Calculated properties

crystal & space group & theory & remark & result \\
\hline
AgTlSe & P4/nmm & BEEF-vdW & - & frequency of the lowest Γ-point optical mode (negative values denote imaginary frequencies) 30.92 1/cm \\
Hg$_{2}$SnMg$_{2}$Se$_{5}$ & R3m & MACE-MPA-0 (machine-learned potential) & - & frequency of the lowest Γ-point optical mode (negative values denote imaginary frequencies) -39.84 1/cm \\
Ir5Pt3 & I-4m2 & MACE-MPA-0 (machine-learned potential) & - & frequency of the lowest Γ-point optical mode (negative values denote imaginary frequencies) 92.46 1/cm \\
Mg2LaBiO6 & R3 & DFT (PBEsol) & - & frequency of the lowest Γ-point optical mode (negative values denote imaginary frequencies) 117.8 1/cm; ⟨ε$_{∞}$⟩ 5.064; static refractive index n(0) averaged over directions 2.250 \\
Al$_{2}$Ga$_{4}$As$_{3}$Sb$_{3}$ & P3m1 & MACE-MPA-0 (machine-learned potential) & - & frequency of the lowest Γ-point optical mode (negative values denote imaginary frequencies) 29.88 1/cm \\
Zn$_{8}$S$_{6}$TeSe & Pm & SevenNet-0 (machine-learned potential) & - & frequency of the lowest Γ-point optical mode (negative values denote imaginary frequencies) 58.54 1/cm \\
ScZrBi & P4/nmm & PET-OMat-S (machine-learned potential) & - & frequency of the lowest Γ-point optical mode (negative values denote imaginary frequencies) 58.05 1/cm \\
Cd5MgS3Se3 & P3m1 & SevenNet-l3i5 (machine-learned potential) & - & frequency of the lowest Γ-point optical mode (negative values denote imaginary frequencies) 23.51 1/cm \\
Rb2NaCoH6 & P-3m1 & BEEF-vdW & - & frequency of the lowest Γ-point optical mode (negative values denote imaginary frequencies) 60.90 1/cm \\
Mg4ZnSeTe4 & R3m & SevenNet-l3i5 (machine-learned potential) & - & frequency of the lowest Γ-point optical mode (negative values denote imaginary frequencies) 26.66 1/cm \\
TiZr$_{4}$LuGe$_{4}$ & P4/m & SevenNet-l3i5 (machine-learned potential) & - & frequency of the lowest Γ-point optical mode (negative values denote imaginary frequencies) 74.64 1/cm \\
Ti4GaAlN2 & P-6m2 & PET-OMat-S (machine-learned potential) & - & frequency of the lowest Γ-point optical mode (negative values denote imaginary frequencies) 100.6 1/cm \\
CoPt6In & P4/mmm & MACE-MPA-0 (machine-learned potential) & not the ground state & frequency of the lowest Γ-point optical mode (negative values denote imaginary frequencies) 72.75 1/cm \\
Cs2PdO2 & Immm & SevenNet-l3i5+D3(BJ) (machine-learned potential) & - & frequency of the lowest Γ-point optical mode (negative values denote imaginary frequencies) 55.96 1/cm \\
Zn$_{2}$SnCaO$_{4}$ & P2/m & MACE-MPA-0 (machine-learned potential) & - & frequency of the lowest Γ-point optical mode (negative values denote imaginary frequencies) -89.01 1/cm \\
Co$_{4}$WHf$_{5}$ & P4/mmm & PET-OMat-S (machine-learned potential) & - & frequency of the lowest Γ-point optical mode (negative values denote imaginary frequencies) 40.17 1/cm \\